Q: What does BEEF-vdW on rescaled rev-vdW-DF2 geometries give for subsurface interstitial F under the N-terminated ε-TaN(10-11) surface (the most weakly bound atom of an adsorbed layer of 9.5 F atoms/nm² (8 per cell), with the others left on the surface, most stable site up to 2.15 Å deep) (remark: the same calculation in rev-vdW-DF2 missed its lab check on pure metals; metastable, as a structure with another adatom moved lies lower)?
A: The ΔE relative to on-surface F is 2.89 eV.